LDA gives trigonal TaPd2P2 (tantalum palladium phosphide) [P-3m1, No. 164] a volume of 15.2 Å³ per atom.
PET-OMat-S (machine-learned potential) gives Co3ZnAl2 [P4/mmm] a shear modulus (Hill average) of 102.9 GPa, a Young's modulus (Hill average) of 256.9 GPa, an elastic constant C11 of 264.7 GPa, an elastic constant C12 of 123.3 GPa, an elastic constant C13 of 124.2 GPa and an elastic constant C33 of 258.7 GPa.
PBEsol gives Ag2GaBSe3S [P1] a highest zone-centre vibration of the computed cell of 602.5 cm⁻¹ and an energy of mixing from Ag2GaBS4 and Ag2GaBSe4 in the I-4 structure of -0.095 meV/atom.
r2SCAN gives Cu2TiP2 [P-3m1] a density of states within about 0.2 eV of the Fermi level of 0.184 states/eV per atom, a shear modulus (Hill average) of 70.89 GPa, a Young's modulus (Hill average) of 181.8 GPa, an elastic constant C11 of 242.0 GPa, an elastic constant C12 of 94.16 GPa and an elastic constant C13 of 88.96 GPa.
MACE-MPA-0 (machine-learned potential) predicts that cubic YAg5 intermetallic [F-43m, No. 216] has a lowest optical phonon at the zone centre (negative if imaginary) of 33.29 cm⁻¹.
rev-vdW-DF2 gives tetragonal Cs3Ag2Cl2Br3 [I4/mmm, No. 139] (-2% uniaxial strain along [110]) a volume of 36.9 Å³ per atom.
HSE06 gives rhombohedral BaMgPd2 intermetallic [R-3m, No. 166] a computed band gap of 0.00 eV.
HSE06 predicts that CdAsP [I212121] has a volume of 23.9 Å³ per atom.
PBEsol predicts that tetragonal K2MgHfTe4 (potassium magnesium hafnium telluride) [I-42m, No. 121] has a static dielectric constant of 9.8.
LDA gives tetragonal SnSe2 (tin selenide) [I4/mcm, No. 140] (remark: without LO-TO splitting) a highest zone-center phonon frequency of 240 cm⁻¹.
optB88-vdW predicts that LaIr5Al2 [I4/mmm] has a computed band gap of 0.00 eV.
r²SCAN+SOC predicts that orthorhombic IrCu3 intermetallic [Pmmm, No. 47] has a density of states within about 0.2 eV of the Fermi level of 0.723 states/eV per atom and a mean Fermi velocity of 3.839 10⁵ m/s.